Computed values

When orthorhombic MgCu2Ga3 (Immm, No. 71) is calculated with r2SCAN, the width of the photon-energy range with hyperbolic dispersion is 0.00 eV and the absorptive part ε2 of the interband dielectric function averaged from 800 to 2500 nm is 63.